Computed values

Compound  Space group  System  Functional  Remark  Result
TiMnH (112)  Pmma, orthorhombic  -  r²SCAN  -  surface energy 1.79 J/m²
Ti3V2N5 (10-11)  P63/mmc, hexagonal  -  GGA-PBEsol  -  surface energy 2.12 J/m²
BiInNbTe5  P3  -  r²SCAN+rVV10  the magnetic order is undecided  largest atomic moment 0.34 μB; magnetisation 0.02 T; size of the spin polarisation at Fermi level 3 %; lead of parallel spins over the best other order 0.0 meV per magnetic atom
CdZnSe2  I-42d, tetragonal  light: lamp, lifetime: 1, gap: HSE06, bands: semilocal  AMSET (on r²SCAN's bands)  -  mobility of electrons in the cell 466.4 cm²/(V s); mobility of holes in the cell 28.3 cm²/(V s)
LiScCoSb  F-43m, cubic  -  r²SCAN  -  net moment 0.00 μB per atom
CoMnGaCrN4  P3m1, trigonal  -  r²SCAN  -  net moment 0.00 μB per atom
Ce4Os3  C2/m, monoclinic  -  r²SCAN  -  density 12.13 g/cm³; energy above competing phases 11 meV/atom; cohesive energy 5.98 eV/atom; states at Fermi level 1.24 per eV per atom
Fe4CoB3 (111)  Cmcm, orthorhombic  -  r²SCAN  -  surface energy 2.33 J/m²
Mn2AlSn3Si3  Cmcm, orthorhombic  double counting: fixed, bands: pbesol, kelvin: 600  PBEsol+DMFT at 600 K with a fixed double counting  -  magnetic ions' share of the states at the poorer edge of the gap by DMFT, taken as 0 if there is no gap or a wide band sets it 0.00 %
Cs9In5Si7O26  P1, triclinic  -  r²SCANh  -  volume 16.9 Å³ per atom
Mg2RuO4  P4122, tetragonal  -  r²SCAN  -  density 4.69 g/cm³; energy above competing phases 35 meV/atom; cohesive energy 5.19 eV/atom
Al3TcO6  P2/c, monoclinic  -  r²SCAN  -  theoretical band gap 0.29 eV
NaSr11Ti8V4N24  Cm, monoclinic  -  r²SCAN  -  energy of formation -1.47 eV per atom
Ga2GeSb  P3m1  -  r²SCAN+rVV10  -  volume 25.2 Å³ per atom
Pb3ZrO5  P21/c, monoclinic  -  r²SCAN+rVV10  -  density 8.17 g/cm³; energy above competing phases 59 meV/atom; cohesive energy 5.34 eV/atom
SiTeS4  C2221, orthorhombic  -  r²SCAN+rVV10  -  density 2.87 g/cm³; energy above competing phases 112 meV/atom; cohesive energy 3.54 eV/atom